Simulation summary

formula; space group; method; shear modulus μ [GPa]; elastic modulus [GPa]
Sr11GaBi6Sb3; Iba2; r2SCAN+rVV10; 22; 55
Ti3BN; Cmcm; r2SCAN; 128; 319
NH4In8(PH4)I10; P1; r2SCAN+rVV10; 5; 14
YRu2; Fd-3m; r2SCAN; 30; 86
MgZnSiO4; Imma; r2SCAN; 106; 270
Sn4AsP3; P-3; r2SCAN+rVV10; 20; 47
Ta3O5F4; P21; r2SCAN; 68; 169
CuB3SeS3; Immm; r2SCAN; 48; 122
CuInSeS; I212121; r2SCAN; 25; 67
CdGe7P2; I-4m2; r2SCAN+rVV10; 44; 110
gamma-NaAsSe2; -; r2SCAN+rVV10; 10; 26
RuBe2Si; P4/mmm; PBEsol; 137; 328
YAlSe2S; Pnma; r2SCAN+rVV10; 42; 109
LaTaO4; P21/c; r2SCAN; 54; 143
VGaSi; Cmcm; r2SCAN+D4; 119; 286
ScGa3H; Pm-3m; r2SCAN; 20; 55
HfTi2O3; P-6; r2SCAN+U; 131; 312
MnVO3; Cc; r2SCAN; 78; 207
Ag2AuCrS4; Pbam; r2SCAN; 23; 60
Zr2S3; R-3m; r2SCAN+rVV10; 28; 71
CuHg3O4; P-4; r2SCAN+U; 17; 46
selenium(IV) oxide; P212121; r2SCAN+rVV10; 18; 43
yttrium tritelluride; Cmcm; r2SCAN+rVV10; 25; 64
ZrBeAl; P-6m2; r2SCAN+rVV10; 100; 234
ScGaN2; Pmc21; r2SCAN; 55; 148
SrNi2Sb4; I4/mmm; r2SCAN; 14; 39
LiHoMgWN4; P21/c; r2SCAN; 31; 84
BeGeS2Cl2; I41/a; r2SCAN; 8; 21
TaNb2Mo3; P-3m1; r2SCAN; 78; 211
LiIrSe2; R-3m; r2SCAN+rVV10; 31; 80
TiGa3; I4/mmm; r2SCAN; 78; 191
Hf6C3N4; R3; r2SCAN; 155; 374